Calculated properties

dried amorphous SiO₂ surface with strained, exposed Si and a free OH density of 1.4 nm⁻², C atom (in C4F6; bonded to F and 2 C, and to Si of the surface) of reacted hexafluorobutadiene (inserted into a surface Si-O bond), adsorbed at a surface density of 0.69 × 10¹⁴ per cm²
functional: HSE06 ΔSCF on r2SCAN+rVV10 geometries
remark: its lab check passed, but had no case like this; one small patch, and a learned potential made the glass; the surface is metastable, as it has a lower form; other products may be lower
BE(C 1s) relative to E_vac of the surface prior to adsorption (single-line experimental calibration): 293.53 eV